DFT results

With rev-vdW-DF2, we obtain for the reaction Ru(dmpd)* + O* → Ru* + CH3C(CH2)CHC(CH2)(CH3)O* on Ru(10-15) (dmpd: 2,4-dimethylpentadienyl) (remark: this method missed its lab check; a much lower path may exist; an earlier saddle may be higher) an activation energy Ea (reference: reactants adsorbed separately) of 2.24 eV. Calculations on the reaction HI* + O* → OH* + I* on Si-terminated tetragonal MoSi2(112) with r2SCAN+rVV10//rev-vdW-DF2 (remark: the same calculation in rev-vdW-DF2 missed its lab check; the surface itself rearranges; the top lies below the separated reactants or products) yield an activation energy Ea (reference: reactants adsorbed separately) of -0.07 eV. With r2SCAN+rVV10//rev-vdW-DF2, we obtain for the reaction Ir(MeCp)* + H* → Ir* + MeCpH* on Ir(211) (MeCpH: 1-methylcyclopentadiene) (remark: the same calculation in rev-vdW-DF2 missed its lab check; the saddle is only one stage's, and another may be higher; the barrier may be too low, as DFT didn't follow the whole path; DFT didn't follow the whole path) an activation energy Ea (reference: reactants adsorbed separately) of 1.80 eV. Calculations on the surface reaction MoBr4(ads) + B(ads) → MoBr3(ads) + BBr(ads) on Mo(110) with optB88-vdW//rev-vdW-DF2 (remark: the same calculation in rev-vdW-DF2 missed its lab check; only an estimate, as no saddle converged; a reactant or product has no intact minimum; further bonds break past the saddle) yield an activation energy Ea (reference: reactants adsorbed separately) of 0.88 eV. With optB88-vdW//rev-vdW-DF2, we obtain for the reaction Ti(CH3)2* + H* → Ti(CH3)* + CH4* on Si-terminated C49-TiSi2(021) (axes a < c < b) (remark: the same calculation in rev-vdW-DF2 missed its lab check; a bond is so stretched that an adsorbate may be little more than its pieces; the barrier may be far too high, as the path may not begin at the reactant's lowest pose; the path may not begin at the reactant's pose) an activation energy Ea (reference: reactants adsorbed separately) of 1.12 eV. With r2SCAN+rVV10//rev-vdW-DF2, we obtain for the elementary step *RhCl(PF3)2 + *H → *Rh(PF3)2 + *HCl on the Si-terminated RhSi(011) surface (MnP structure, b < a < c) (remark: the same calculation in rev-vdW-DF2 missed its lab check) an activation energy Ea (reference: reactants adsorbed separately) of 1.51 eV. With rev-vdW-DF2, we obtain for the reaction NH3* + F* → NH2* + HF* on Si-terminated TaSi2(10-12) (remark: this method missed its lab check; the saddle is mainly another motion than the bond's breaking) an activation energy Ea (reference: reactants adsorbed separately) of 1.25 eV. Calculations on acac_ad + H2O_ad → Hacac_ad + OH_ad on the (211) surface of Rh (Hacac: acetylacetone (enol), acac: acetylacetonate) with optB88-vdW//rev-vdW-DF2 (remark: the same calculation in rev-vdW-DF2 missed its lab check) yield an activation energy Ea (reference: reactants adsorbed separately) of 0.23 eV. Calculations on the surface reaction CHCHCHCCHO(ads) + O(ads) → CHCHCHCCO(ads) + OH(ads) on Cu(111) with RPBE//rev-vdW-DF2 yield an activation energy Ea (reference: reactants adsorbed separately) of 1.51 eV. Calculations on the reaction Ta((CH3)3CN)(N(CH3)2)3* + H* → Ta((CH3)3CN)(N(CH3)2)2* + HN(CH3)2* on Al-terminated Al3Ta(110) with optB88-vdW//rev-vdW-DF2 (remark: the same calculation in rev-vdW-DF2 missed its lab check) yield an activation energy Ea (reference: reactants adsorbed separately) of 1.23 eV. With r2SCAN+rVV10//rev-vdW-DF2, we obtain for the elementary step RhH(PF3)4* + H* → Rh(PF3)4* + H2* on Al/Rh-terminated RhAl(110) (remark: the same calculation in rev-vdW-DF2 missed its lab check; the barrier may be too low, as DFT didn't follow the whole path) an activation energy Ea (reference: reactants adsorbed separately) of 0.83 eV. Calculations on the reaction WBr5* + Zn* → WBr4* + ZnBr* on W(110) with rev-vdW-DF2 (remark: this method missed its lab check; only an estimate, as no saddle converged) yield an activation energy Ea (reference: reactants adsorbed separately) of 0.28 eV. Calculations on the reaction Co(CH2CHCH2)* + H* → Co* + CH3CHCH2* on Al/Co-terminated CoAl(110) with RPBE//rev-vdW-DF2 (remark: the program warned about an electronic state; may include the slab's own magnetism) yield an activation energy Ea (reference: reactants adsorbed separately) of 1.66 eV. Calculations on the ALD surface step Ti(C2H5)F3* + H* → TiF3* + C2H6* on the Al-terminated γ-TiAl(110) slab with RPBE//rev-vdW-DF2 (remark: a much lower path may exist) yield an activation energy Ea (reference: reactants adsorbed separately) of 1.03 eV. With r2SCAN+rVV10//rev-vdW-DF2, we obtain for the reaction AlH(CH3)2* + RuCl4* → AlH(CH3)2Cl* + RuCl3* on Al-terminated RuAl(100) (remark: the same calculation in rev-vdW-DF2 missed its lab check) an activation energy Ea (reference: reactants adsorbed separately) of 0.51 eV. Calculations on the surface reaction CH3CH2CO(ads) + O(ads) → CH3CHCO(ads) + OH(ads) on Co(0001) with rev-vdW-DF2 (remark: this method missed its lab check) yield an activation energy Ea (reference: reactants adsorbed separately) of 1.17 eV.